DFT results

DFT (LDA) gives Ti2N2O (space group Cmc21) a computed lowest direct bandgap of 2.143 eV.
GW (G0W0@PBE) predicts that Zn2SSe (space group P3m1) has a computed E_gap of 2.44 eV.